First-principles data

formula & symmetry & system & functional & remark & substitution energy [eV] \\
\hline
Mg$_2$Pb$_5$Se$_7$ & P$\bar{1}$ & substitutional sodium impurity at the magnesium site, 1-in-4 replacement & DFT (PBEsol) & - & 0.68 \\
Mn2Cr3GaS8 & R-3m & Cu substituting for Mn, 1 in 4 & r2SCAN+rVV10 & - & 1.78 \\
Ca$_5$Ga$_2$Al & Fmmm & substitutional zinc impurity at the gallium site, 1-in-8 replacement & DFT (LDA) & doubtful: it includes the strain energy of another functional's geometry & 0.65 \\
SrPd3P & C2/m & Au substituting for Pd (12-fold site), 1 in 18 & DFT (r2SCAN) & - & 0.39 \\
NaAgO & Cmme & substitutional cobalt impurity at the silver site, 1-in-8 replacement & DFT (PBEsol) & - & 0.24 \\
YRuP & P$\bar{6}$2m & substitutional gold impurity at the ruthenium site, 1-in-9 replacement & DFT (PBEsol) & - & 0.60 \\
Zn$_3$STe$_2$ & C222 & substitutional aluminum impurity at the zinc site (next to 4 Te), 1-in-12 replacement & SevenNet-l3i5 (machine-learned potential) & - & 0.06 \\
BaNi$_4$O$_8$ & R$\bar{3}$m & substitutional manganese impurity at the nickel site (site 1 of 2), 1-in-8 replacement & DFT (LDA) & doubtful: it includes the strain energy of another functional's geometry & -2.69 \\
BeZnGe2N4 & I-4 & Sn substituting for Ge (site 2 of 2), 1 in 10 & MACE-MPA-0 (machine-learned potential) & - & 0.91 \\
B1 scandium phosphide & - & substitutional selenium impurity at the phosphorus site, 1-in-27 replacement & SevenNet-0 (machine-learned potential) & - & -0.65 \\
fcc rhodium & - & manganese substitutional, 1-in-27 replacement & DFT (r2SCAN) & - & -0.94 \\
Sn3Ge8Si3 & P1 & In substituting for Si (next to 4 Ge), 1 in 6 & SG4 & doubtful: it includes the strain energy of another functional's geometry & 0.27 \\
Hf$_3$Co$_2$Au$_3$ & P$\bar{6}$2m & substitutional lithium impurity at the gold site, 1-in-9 replacement & DFT (PBEsol) & - & 0.95 \\
Nb2Ni2GeSi & P4mm & Mo substituting for Nb (next to 4 Ge, 4 Nb, 4 Ni and 1 Si), 1 in 8 & r2SCAN+SOC & - & 0.82 \\
Ni2In3 & P-3m1 & W substituting for Ni, 1 in 12 & AM05 & doubtful: it includes the strain energy of another functional's geometry & 2.87 \\
MoNi$_2$Si$_3$ & R3m & substitutional antimony impurity at the silicon site (site 2 of 3), 1-in-12 replacement & DFT (PBEsol) & - & 1.47 \\